crystal, symmetry, theory, result
PdSe, P6₃/mmc, rVV10, formation energy per atom -0.2 eV/atom
Zn₃GeS₂Se₂, Cmmm, GGA-PBEsol, bulk modulus K 84 GPa